Simulation summary

[PBEsol ΔSCF on r2SCAN+rVV10 geometries] Si(100)-(2×1):H,OH with one of each on every dimer and all OH along the same edge of the row, surface Si atom (bonded to H and 2 Si, and to F of the adsorbate; 1.5 Å below the adsorbate-free surface's top heavy atom) beside reacted F2 (split into 2 × F (on Si)), coverage = 0.85/nm2 (remark: other products may be lower): Si 2p3/2 core-level binding energy (CLBE, from the surface's pre-adsorption vacuum level, aligned to one measured peak) = 104.87 eV, XPS chemical shift of Si 2p3/2 from the substrate component = 1.16 eV
[HSE06 ΔSCF on r2SCAN+rVV10 geometries] α-cristobalite SiO2(101) surface with 4.9 single silanol groups per nm², surface Si atom (bonded to 3 O, and to F of the adsorbate; 1.4 Å below the adsorbate-free surface's top heavy atom) beside reacted F2 (split into F (on Si) and FHO (with OH from the slab, with no bond to the surface)), coverage = 0.61/nm2 (remark: its lab check passed, but had no case like this; other products may be lower): Si 2p3/2 core-level binding energy (CLBE, from the surface's pre-adsorption vacuum level, aligned to one measured peak) = 109.13 eV, XPS chemical shift of Si 2p3/2 from the substrate component = 0.44 eV